DFT results

Ni(NH3)2C2O4 (C2/c, #15); r²SCAN+U+rVV10 shifted to the HSE06 gap; n(0): 1.57; optical dielectric constant: 2.46; index of refraction at 589 nm: 1.59; Δn(λ → ∞): 0.120; birefringence value (Δn) at λ = 589 nm: 0.130; Abbe number: 44
Cs1 F8 Hg1 Pd2 (P-1, #2); r²SCAN shifted to the HSE06 gap; n(0): 2.26; optical dielectric constant: 5.11; index of refraction at 589 nm: 1.61; Δn(λ → ∞): 1.330; birefringence value (Δn) at λ = 589 nm: 0.676; direct-transition absorption onset at α = 1 × 10⁴ cm⁻¹: 0.79 eV
cobalt phosphoselenide (CoPSe) (Pca21, #29); r²SCAN shifted to the HSE06 gap; n(0): 4.01; optical dielectric constant: 16.1; index of refraction at 589 nm: 5.11; Δn(λ → ∞): 0.065; birefringence value (Δn) at λ = 589 nm: 0.265; direct-transition absorption onset at α = 1 × 10⁴ cm⁻¹: 2.16 eV
Br1 Cl6 Rb2 V1 (C2, #5); r²SCAN+rVV10 shifted to the HSE06 gap; n(0): 1.91; optical dielectric constant: 3.64; index of refraction at 589 nm: 2.05; Δn(λ → ∞): 0.466; birefringence value (Δn) at λ = 589 nm: 0.656; direct-transition absorption onset at α = 1 × 10⁴ cm⁻¹: 2.51 eV
Br1 Cd1 I1 O2 Pb2 (Cm, #8); r²SCAN shifted to the HSE06 gap + spin-orbit coupling; n(0): 2.35; optical dielectric constant: 5.50; index of refraction at 589 nm: 2.49; Δn(λ → ∞): 0.133; birefringence value (Δn) at λ = 589 nm: 0.181; Abbe number: 12
C6H6ClN3 (P21/c); r²SCAN+rVV10 shifted to the HSE06 gap; n(0): 1.82; optical dielectric constant: 3.31; index of refraction at 589 nm: 1.88; Δn(λ → ∞): 0.520; birefringence value (Δn) at λ = 589 nm: 0.594; Abbe number: 18
Ba4 Bi1 Br2 P1 (P2/m, #10); r²SCAN+rVV10 shifted to the HSE06 gap; n(0): 2.49; optical dielectric constant: 6.19; index of refraction at 589 nm: 2.78; Δn(λ → ∞): 0.062; birefringence value (Δn) at λ = 589 nm: 0.303; direct-transition absorption onset at α = 1 × 10⁴ cm⁻¹: 1.32 eV
In2 Ni1 O6 Ti1 (R3, #146); r²SCAN+U shifted to the HSE06 gap; n(0): 2.14; optical dielectric constant: 4.58; index of refraction at 589 nm: 2.21; Δn(λ → ∞): 0.063; birefringence value (Δn) at λ = 589 nm: 0.070; Abbe number: 23
inverse spinel magnesium ferrite (Imma, #74); r²SCAN+U shifted to the HSE06 gap; n(0): 2.11; optical dielectric constant: 4.44; index of refraction at 589 nm: 2.20; Δn(λ → ∞): 0.048; birefringence value (Δn) at λ = 589 nm: 0.056; Abbe number: 15 [expt.: MgFe2O4 (spinel, Fd-3m): refractive index 2.35 (at 589 nm)]
La2 Mn3 O14 Sb3 (C2/m, #12); r²SCAN+U shifted to the HSE06 gap; n(0): 1.98; optical dielectric constant: 3.91; index of refraction at 589 nm: 2.02; Δn(λ → ∞): 0.073; birefringence value (Δn) at λ = 589 nm: 0.083; direct-transition absorption onset at α = 1 × 10⁴ cm⁻¹: 2.74 eV
Ag2 O11 Ta4 (R-3c, #167); r²SCAN shifted to the HSE06 gap; n(0): 2.21; optical dielectric constant: 4.89; index of refraction at 589 nm: 2.27; Δn(λ → ∞): 0.080; birefringence value (Δn) at λ = 589 nm: 0.098; Abbe number: 26
Rb2PoI6 (I4/m); r²SCAN+rVV10 shifted to the HSE06 gap; n(0): 2.40; optical dielectric constant: 5.76; index of refraction at 589 nm: 2.75; Δn(λ → ∞): 0.061; birefringence value (Δn) at λ = 589 nm: 0.131; direct-transition absorption onset at α = 1 × 10⁴ cm⁻¹: 2.62 eV
Ag2 F8 Ni3 (C2/m, #12); r²SCAN+U shifted to the HSE06 gap; n(0): 1.57; optical dielectric constant: 2.46; index of refraction at 589 nm: 1.58; Δn(λ → ∞): 0.009; birefringence value (Δn) at λ = 589 nm: 0.009; Abbe number: 55
Bi1 Br4 I1 (C2/c, #15); r²SCAN shifted to the HSE06 gap + spin-orbit coupling; n(0): 2.29; optical dielectric constant: 5.26; index of refraction at 589 nm: 2.55; Δn(λ → ∞): 0.486; birefringence value (Δn) at λ = 589 nm: 0.583; direct-transition absorption onset at α = 1 × 10⁴ cm⁻¹: 2.35 eV
BiGeSbO6 (P312); r²SCAN shifted to the HSE06 gap + spin-orbit coupling; n(0): 2.14; optical dielectric constant: 4.57; index of refraction at 589 nm: 2.22; Δn(λ → ∞): 0.014; birefringence value (Δn) at λ = 589 nm: 0.022; Abbe number: 19
Ce1 Rb3 Se8 Y3 (R-3m, #166); r²SCAN+rVV10 shifted to the HSE06 gap; n(0): 2.26; optical dielectric constant: 5.09; index of refraction at 589 nm: 2.49; Δn(λ → ∞): 0.187; birefringence value (Δn) at λ = 589 nm: 0.345; direct-transition absorption onset at α = 1 × 10⁴ cm⁻¹: 2.40 eV
Gd6 Np1 O12 (R-3, #148); r²SCAN shifted to the HSE06 gap; n(0): 2.04; optical dielectric constant: 4.18; index of refraction at 589 nm: 2.09; Δn(λ → ∞): 0.048; birefringence value (Δn) at λ = 589 nm: 0.052; Abbe number: 31
Rb3Sc3HfS8 (R-3m); r²SCAN+rVV10 shifted to the HSE06 gap; n(0): 2.29; optical dielectric constant: 5.25; index of refraction at 589 nm: 2.44; Δn(λ → ∞): 0.169; birefringence value (Δn) at λ = 589 nm: 0.238; direct-transition absorption onset at α = 1 × 10⁴ cm⁻¹: 3.39 eV
Al1 Fe1 O5 Sr2 (Cmc21, #36); r²SCAN+U shifted to the HSE06 gap; n(0): 1.90; optical dielectric constant: 3.60; index of refraction at 589 nm: 1.94; Δn(λ → ∞): 0.084; birefringence value (Δn) at λ = 589 nm: 0.101; Abbe number: 25
Cd2 Ir1 Na2 O6 (C2/m, #12); r²SCAN shifted to the HSE06 gap; n(0): 2.62; optical dielectric constant: 6.86; index of refraction at 589 nm: 3.46; Δn(λ → ∞): 0.791; birefringence value (Δn) at λ = 589 nm: 1.524; direct-transition absorption onset at α = 1 × 10⁴ cm⁻¹: 1.62 eV
Ge1 Ni2 O6 Pb1 (R3, #146); r²SCAN+U shifted to the HSE06 gap; n(0): 2.31; optical dielectric constant: 5.32; index of refraction at 589 nm: 2.51; Δn(λ → ∞): 0.054; birefringence value (Δn) at λ = 589 nm: 0.033; direct-transition absorption onset at α = 1 × 10⁴ cm⁻¹: 1.89 eV
K3 Mg2 Pa1 Se6 (C2/m, #12); r²SCAN+rVV10 shifted to the HSE06 gap; n(0): 2.25; optical dielectric constant: 5.06; index of refraction at 589 nm: 2.39; Δn(λ → ∞): 0.114; birefringence value (Δn) at λ = 589 nm: 0.165; Abbe number: 11
C3H7BaN3O3S3 (P21/c, #14); r²SCAN+rVV10 shifted to the HSE06 gap; n(0): 1.93; optical dielectric constant: 3.74; index of refraction at 589 nm: 2.02; Δn(λ → ∞): 0.181; birefringence value (Δn) at λ = 589 nm: 0.210; Abbe number: 14
B12 H12 Hg1 (C2/c, #15); r²SCAN shifted to the HSE06 gap; n(0): 1.93; optical dielectric constant: 3.72; index of refraction at 589 nm: 1.99; Δn(λ → ∞): 0.243; birefringence value (Δn) at λ = 589 nm: 0.303; Abbe number: 19
CuPuF6 (P-1); r²SCAN shifted to the HSE06 gap; n(0): 1.62; optical dielectric constant: 2.62; index of refraction at 589 nm: 1.66; Δn(λ → ∞): 0.077; birefringence value (Δn) at λ = 589 nm: 0.088; Abbe number: 21
Cl4 Cu1 Rb1 (P21/c, #14); r²SCAN+rVV10 shifted to the HSE06 gap; n(0): 2.09; optical dielectric constant: 4.36; index of refraction at 589 nm: 2.92; Δn(λ → ∞): 0.251; birefringence value (Δn) at λ = 589 nm: 1.046; direct-transition absorption onset at α = 1 × 10⁴ cm⁻¹: 2.02 eV
TlUV2O8 (P-3m1); r²SCAN+U shifted to the HSE06 gap; n(0): 1.96; optical dielectric constant: 3.85; index of refraction at 589 nm: 2.02; Δn(λ → ∞): 0.079; birefringence value (Δn) at λ = 589 nm: 0.076; Abbe number: 22
Rb1 Se3 Tl1 (Cmc21, #36); r²SCAN+rVV10 shifted to the HSE06 gap; n(0): 2.76; optical dielectric constant: 7.61; index of refraction at 589 nm: 3.14; Δn(λ → ∞): 0.644; birefringence value (Δn) at λ = 589 nm: 0.808; direct-transition absorption onset at α = 1 × 10⁴ cm⁻¹: 1.38 eV
chalcopyrite magnesium silicon nitride (I-42d, #122); r²SCAN shifted to the HSE06 gap; n(0): 1.99; optical dielectric constant: 3.98; index of refraction at 589 nm: 2.03; Δn(λ → ∞): 0.050; birefringence value (Δn) at λ = 589 nm: 0.057; Abbe number: 41
C6H16Cl4N4Pt (P21/c, #14); r²SCAN+rVV10 shifted to the HSE06 gap; n(0): 1.79; optical dielectric constant: 3.20; index of refraction at 589 nm: 1.83; Δn(λ → ∞): 0.067; birefringence value (Δn) at λ = 589 nm: 0.073; Abbe number: 25
Bi2MgTe4 (R-3m); r²SCAN+rVV10 shifted to the HSE06 gap; n(0): 3.93; optical dielectric constant: 15.5; index of refraction at 589 nm: 5.57; Δn(λ → ∞): 0.088; birefringence value (Δn) at λ = 589 nm: 0.545; direct-transition absorption onset at α = 1 × 10⁴ cm⁻¹: 1.64 eV
Li2HPO3·H2O (P21/c, #14); r²SCAN+rVV10 shifted to the HSE06 gap; n(0): 1.54; optical dielectric constant: 2.36; index of refraction at 589 nm: 1.55; Δn(λ → ∞): 0.026; birefringence value (Δn) at λ = 589 nm: 0.026; Abbe number: 73